Computed values

monoclinic HfO$_{2}$(001) after fluorination, with 7.6 F atoms/nm² in bridge sites, F atom (in C4F5; bonded to C; one of 4 alike) of reacted hexafluorobutadiene (split into C4F5 (on Hf and O) and F (on Hf)), adsorbed at a surface density of 0.95 × 10¹⁴ per cm²
functional: PBEsol ΔSCF on r2SCAN+rVV10 geometries
remark: its lab check passed, but had no case like this; one of several forms of this termination; the surface is metastable, as it has a lower form; other products may be lower
F 1s core-level binding energy (CLBE, from the surface's pre-adsorption vacuum level, aligned to one measured peak): 693.89 eV